Task: estimate the harmonic transition-state theory on optB88-vdW//rev-vdW-DF2 result for the reaction Co(CH3C(O)CC(CH3)O)* → Co* + CH3C(O)CC(CH3)O* on Co/Si-terminated CoSi2(110) (remark: the same calculation in rev-vdW-DF2 missed its lab check on barriers; the surface itself rearranges; the barrier may be too low, as DFT didn't follow the whole path).
Answer: log10 of the reverse reaction rate per site in s⁻¹ at unit coverages and 300 °C 5.6

Q: What does harmonic transition-state theory on RPBE//rev-vdW-DF2 give for the breakdown of surface-bound SiI3CH3 to adsorbed CH3 and SiI3 fragments on (010)-oriented ScSi (Sc/Si surface termination, unit cell edges c < a < b) (remark: it probably has a faster way to split; only an estimate, as no saddle converged; a reactant or product has no intact minimum)?
A: The log10 of the reverse reaction rate per site in s⁻¹ at unit coverages and 300 °C is -1.0.

Q: What does harmonic transition-state theory on RPBE//rev-vdW-DF2 give for CO2(ads) → CO(ads) + O(ads) on Ir(111) with a preadsorbed CO density of 3.9 nm⁻² (in-plane cell area 1.03 nm²)?
A: The log10 of the reverse reaction rate per site in s⁻¹ at unit coverages and 300 °C is 1.3 and the log10 of the reactive sticking coefficient at 300 °C, neglecting site blocking by the layer is -16.3.

Task: estimate the harmonic transition-state theory on r²SCAN+rVV10//rev-vdW-DF2 result for the elementary step SiH3CH3* → SiH2CH3* + H* on CoSi(100) (Co/Si termination, Cl precoverage 8.5 nm⁻²) (in-plane cell area 1.17 nm²) (remark: the same calculation in rev-vdW-DF2 missed its lab check on clean surfaces' barriers; the surface itself rearranges; the layer rearranges into a higher form than its reference, and a lower one may exist; the energy of spin polarization is rev-vdW-DF2's; the slab's lower magnetic state isn't used).
Answer: log10 of the reverse reaction rate per site in s⁻¹ at unit coverages and 300 °C 6.4

Q: What does harmonic transition-state theory on rev-vdW-DF2 give for the elementary step HCOOH* ⟶ HCOO* + H* on a Ru(0001) surface precovered with hexafluoroacetylacetonate at 1.3 nm⁻² (1.59 nm² cell, hfac: hexafluoroacetylacetonate) (remark: this method missed its lab check on clean surfaces' barriers)?
A: The log10 of the reverse reaction rate per site in s⁻¹ at unit coverages and 300 °C is 1.8.

Q: What does harmonic transition-state theory on RPBE//rev-vdW-DF2 give for Si2H6* dissociation to 2 SiH3* on NiSi(111) (mixed Ni/Si termination) with a CH2CHCH2 coverage of 1.7 nm⁻² (in-plane cell area 1.16 nm²) (remark: the saddle has no imaginary mode on a rigid slab; the surface itself rearranges; an earlier saddle may be higher)?
A: The log10 of the reverse reaction rate per site in s⁻¹ at unit coverages and 300 °C is -4.3 and the log10 of the reactive sticking coefficient at 300 °C, neglecting site blocking by the layer is -10.7.

Task: estimate the harmonic transition-state theory on RPBE//rev-vdW-DF2 result for the elementary step SiF3N(CH3)2(ad) → N(CH3)2(ad) + SiF3(ad) on HfSi(210) terminated by Si atoms (axis order b < c < a) (remark: DFT didn't follow the whole path).
Answer: log10 of the reverse reaction rate per site in s⁻¹ at unit coverages and 300 °C 3.2 and log10 of the reactive uptake coefficient per gas-surface collision at T = 300 °C -12.2

Q: What does harmonic transition-state theory on RPBE//rev-vdW-DF2 give for the reaction W(Cp)* + O* → W(cyclo[CCHCHCHCH])* + OH* on W(110) (remark: an adsorbate's ring lies on the surface, and has nearly left its metal)?
A: The log10 of the reverse reaction rate per site in s⁻¹ at unit coverages and 300 °C is 12.2.

Task: estimate the harmonic transition-state theory on RPBE//rev-vdW-DF2 result for the H-elimination step cyclo[CH2CH2CH2CH2CH2]* → cyclo[CH2CH2CH2CH2CH]* + H* on a Ti5Si3(0001) slab with Si/Ti termination (remark: the program warned about an electronic state).
Answer: log10 of the reverse reaction rate per site in s⁻¹ at unit coverages and 300 °C -4.2 and log10 of the reactive uptake coefficient per gas-surface collision at T = 300 °C -11.1

Task: estimate the harmonic transition-state theory on r²SCAN+rVV10//rev-vdW-DF2 result for H2* → 2 H* over MeCp-covered Rh(211) at a MeCp density of 2.2 nm⁻² (in-plane cell area 1.78 nm²) (remark: the same calculation in rev-vdW-DF2 missed its lab check on clean surfaces' barriers; no saddle, as the path falls straight to the products; the slab's lower magnetic state isn't used).
Answer: log10 of the reverse reaction rate per site in s⁻¹ at unit coverages and 300 °C 7.4

Task: estimate the harmonic transition-state theory on optB88-vdW//rev-vdW-DF2 result for the reaction Ti(cyclo[CCHCHCHCH])(Cp)* → Ti(Cp)* + cyclo[CCHCHCHCH]* on Si/Ti-terminated C54-TiSi2(131) (axes a < b < c) (remark: the same calculation in rev-vdW-DF2 missed its lab check on barriers; the saddle has no imaginary mode on a rigid slab).
Answer: log10 of the reverse reaction rate per site in s⁻¹ at unit coverages and 300 °C 7.1

Task: estimate the harmonic transition-state theory on RPBE//rev-vdW-DF2 result for dissociation of adsorbed Si2H6 into 2 adsorbed SiH3 on Mo(321) at a F precoverage of 10.8 nm⁻² (in-plane cell area 1.11 nm²) (remark: the layer rearranges into a higher form than its reference, and a lower one may exist; the barrier may be too low, as DFT didn't follow the whole path).
Answer: log10 of the reverse reaction rate per site in s⁻¹ at unit coverages and 300 °C 2.6 and log10 of the reactive sticking coefficient at 300 °C, neglecting site blocking by the layer -15.4

Q: What does harmonic transition-state theory on r²SCAN+rVV10//rev-vdW-DF2 give for Ni(CH2CHCH2)2_ad → Ni(CH2CHCH2)_ad + CH2CHCH2_ad on Ni-precovered NiSi2(111) (Si-term., 15.6 Ni_ad/nm²) (in-plane cell area 1.15 nm²) (remark: the same calculation in rev-vdW-DF2 missed its lab check on clean surfaces' barriers; an earlier saddle may be higher)?
A: The log10 of the reverse reaction rate per site in s⁻¹ at unit coverages and 300 °C is 10.7 and the log10 of the reactive uptake coefficient per gas-surface collision at T = 300 °C is 0.0.

Q: What does harmonic transition-state theory on RPBE//rev-vdW-DF2 give for Al(CH3CH(CH2)CH3)3I(a) → Al(CH3CH(CH2)CH3)3(a) + I(a) on Al/Cu-terminated η2-CuAl(001) in the b < c < a setting (remark: a pose with a barely broken bond is lower)?
A: The log10 of the reverse reaction rate per site in s⁻¹ at unit coverages and 300 °C is 9.4.

Q: What does harmonic transition-state theory on r²SCAN+rVV10//rev-vdW-DF2 give for the surface reaction TaNI4(a) → TaNI3(a) + I(a) on the N termination of ε-TaN(10-11) (remark: the same calculation in rev-vdW-DF2 missed its lab check on barriers)?
A: The log10 of the reverse reaction rate per site in s⁻¹ at unit coverages and 300 °C is -1.0.

Task: estimate the harmonic transition-state theory on r²SCAN+rVV10//rev-vdW-DF2 result for Al(acac)I2* → AlI2* + acac* (acac = acetylacetonate) over the Al termination of NiAl(100) (acac: acetylacetonate) (remark: the same calculation in rev-vdW-DF2 missed its lab check on barriers; an adsorbate has partly split; a lower path, on which other bonds change too, may exist; only an estimate, as no saddle converged).
Answer: log10 of the reverse reaction rate per site in s⁻¹ at unit coverages and 300 °C 6.6

Q: What does harmonic transition-state theory on optB88-vdW//rev-vdW-DF2 give for the reaction WCl* → W* + Cl* on Si-terminated tetragonal WSi2(112) precovered with 14.5 O per nm² (1.24 nm² cell) (remark: the same calculation in rev-vdW-DF2 missed its lab check on clean surfaces' barriers; the surface itself rearranges; the layer rearranges into a higher form than its reference, and a lower one may exist; an adsorbed state may be short-lived; the layer has a lower arrangement that the search missed; the barrier may be too high, as the path starts above the reactants' lowest state; may include a further rebuilding of the surface; no saddle, and the path may rise further)?
A: The log10 of the reverse reaction rate per site in s⁻¹ at unit coverages and 300 °C is -4.9.

Q: What does harmonic transition-state theory on RPBE//rev-vdW-DF2 give for the bond scission of adsorbed SiHCl3 that gives SiCl3* and H* on copper (111)?
A: The log10 of the reverse reaction rate per site in s⁻¹ at unit coverages and 300 °C is 6.1 and the log10 of the reactive uptake coefficient per gas-surface collision at T = 300 °C is -10.8.

Q: What does harmonic transition-state theory on r²SCAN+rVV10//rev-vdW-DF2 give for SiH3Cl* ⟶ SiH3* + Cl* on a 17.7 nm⁻² Pt-precovered, Si-terminated PtSi(011) surface (b < a < c) (in-plane cell area 1.58 nm²) (remark: the same calculation in rev-vdW-DF2 missed its lab check on clean surfaces' barriers; a bond is so stretched that an adsorbate may be little more than its pieces; the path may rise further; only an estimate, as no saddle converged; further bonds break past the saddle)?
A: The log10 of the reverse reaction rate per site in s⁻¹ at unit coverages and 300 °C is 1.2.

Task: estimate the harmonic transition-state theory on RPBE//rev-vdW-DF2 result for the reaction (Cp)* → cyclo[CCHCHCHCH]* + H* on Ni-terminated δ-Ni2Si(100) (axes b < a < c) precovered with 15.3 Si per nm² (in-plane cell area 1.05 nm²) (remark: the barrier may be too high, as the path starts above the reactants' lowest state).
Answer: log10 of the reverse reaction rate per site in s⁻¹ at unit coverages and 300 °C 0.8

Q: What does harmonic transition-state theory on optB88-vdW//rev-vdW-DF2 give for the elementary step Si3H8* → SiH3SiH2SiH2* + H* on the Si termination of Mo3Si(110) at 7.4 nm⁻² Br precoverage (in-plane cell area 1.35 nm²) (remark: the same calculation in rev-vdW-DF2 missed its lab check on clean surfaces' barriers; the layer rearranges into a higher form than its reference, and a lower one may exist; only an estimate, as no saddle converged)?
A: The log10 of the reverse reaction rate per site in s⁻¹ at unit coverages and 300 °C is 4.7 and the log10 of the reactive sticking coefficient at 300 °C, neglecting site blocking by the layer is -12.8.

Task: estimate the harmonic transition-state theory on RPBE//rev-vdW-DF2 result for SiH2Cl2* ⟶ SiHCl2* + H* on a 8.9 nm⁻² Cl-precovered, Si-terminated IrSi(011) surface (b < a < c) (in-plane cell area 1.57 nm²) (remark: the layer rearranges into a higher form than its reference, and a lower one may exist; an adsorbed state may be short-lived).
Answer: log10 of the reverse reaction rate per site in s⁻¹ at unit coverages and 300 °C 2.0